TPSS predicts that Al2GaYN4 [P-42m, #111] (+1.8% shear deformation between [110] and [001]) has a mean electron mass of 0.23 m_e.
DFT-r2SCAN gives ordered In0.75Al0.25N [C2/m, #12] a mean electron mass of 0.14 m_e.
PBE+D4 predicts that BiBaO2Cl [Cmcm, #63] (+2% biaxial strain parallel to (001), zero out-of-plane strain) (remark: doubtful) has a mean electron mass of 0.84 m_e.
DFT (LDA) predicts that Nb2ZnCdSe7 [C2, #5] (remark: doubtful) has a mean electron mass of 0.79 m_e.
mBJ predicts that ordered Ca0.5Sr0.5SnO3 [P4/mmm, #123] has a mean electron mass of 0.27 m_e.
GLLB-SC predicts that SiO2 [C2221] (-4.5% biaxial strain in the (100) plane, other dimensions held) has a mean electron mass of 0.57 m_e. In the lab, SiO2 (amorphous) shows an electron mass of 0.5 m_e (film, tunnelling effective mass, thermally grown thin oxide, Fowler-Nordheim tunnelling).
PBE+U predicts that ordered ZnS0.5Se0.5 [P3m1, #156] has a mean electron mass of 0.16 m_e.
DFT-r2SCAN predicts that WCa2TeO8 [I-4, #82] ((100) plane strained biaxially by -2%) has a mean electron mass of 1.19 m_e.
PBE+D3 predicts that SbPF10 [P-1, #2] (lattice fixed to that of BiPF10) has a mean electron mass of 1.50 m_e.
SCAN predicts that chalcopyrite MgSiN2 [I-42d] (remark: doubtful: the differences between the cells may be largely numerical noise or rounding) has a mean electron mass of 0.42 m_e.
revPBE gives Mg2PbSSe2 [P-3m1, #164] a mean electron mass of 0.34 m_e.
DFT-PBE predicts that Ti5PbBa4O15 [P4/mmm, #123] (-1.5% axial strain in the [110] direction) has a mean electron mass of 0.64 m_e.